MgPb5SSe5 (space group P2/m) by HSE06 → cell volume per atom 27.5 Å³/atom
BaInPdZn (space group R3m) by PBEsol → cell volume per atom 25.9 Å³/atom
ordered In0.5Al0.5P0.5As0.5 (space group Pmm2), -0.75% uniaxial strain parallel to [001] by r²SCAN+D3(BJ) → cell volume per atom 23.8 Å³/atom
ordered SiMo0.5W0.5O5 (space group P-1) by r²SCAN (remark: doubtful: the cell and its end members may not have kept one structure) → ΔH_mix relative to SiWO5 (C2/c) and SiMoO5 (C2/c) 0.442 meV/atom
As2CoLaRu (space group I-4m2), in the SrRuCoAs2 lattice by r²SCAN → ab-plane electron-phonon resistivity at 300 K 46.33 μΩ cm, phonon-limited electrical resistivity ρ_c at 300 K 30.69 μΩ cm, electron-phonon coupling constant λ 0.412, 300 K electron mean free path 4.892 nm
NaLi2MoF6 (space group R-3), -1.5% uniaxial strain along [0001] by HSE06 → largest on-site spin moment 2.004 μ_B, ΔE vs. the undeformed cell 0.640 meV/atom, uniaxial stress (tension positive) -1.103 GPa
NaAgMgSnS4 (space group I-4) by BLYP → heat of formation -0.85 eV/atom
NaC (space group P-62m) by r²SCAN → lowest q = 0 optical phonon frequency ν_opt (minus sign if imaginary) 114.8 cm-1, mean electronic dielectric constant ε_∞ 2.698, directionally averaged long-wavelength refractive index 1.643, linear birefringence (e-ray index minus o-ray index) 0.140
BrSe2 (space group C2/m), in the Se2Cl lattice by r²SCAN+D3(BJ) → lowest q = 0 optical phonon frequency ν_opt (minus sign if imaginary) 31.14 cm-1
Br2INa (space group R-3m) by r²SCAN → cell volume per atom 37.2 Å³/atom
Br6CaNa2Pb (space group R3) by PET-OMAD-S (machine-learned potential) → heat of formation -1.61 eV/atom
TaTi2AlB (space group P4/mmm) by MS-B86bl → D(E) averaged from about 0.2 eV below to about 0.2 eV above E_F 0.560 states/eV per atom
Ga2S2Se (space group Cc), -3% biaxial strain in the (001) plane, other dimensions held by rSCAN → computed VBM–CBM gap 2.19 eV
FeMn (space group Cmmm) by r²SCAN (remark: doubtful: it relaxed to a cell whose proportions differ from the given one's by over 8%) → total magnetic moment per atom 1.14 Bohr magnetons per atom
V2CuGa (space group Pmmm) by optPBE-vdW (remark: without LO-TO splitting) → highest-frequency Γ mode without LO–TO splitting 277 cm-1
BaRu2Sn (space group R-3m) by MACE-MPA-0 (machine-learned potential) (remark: without LO-TO splitting) → highest-frequency Γ mode without LO–TO splitting 236 cm-1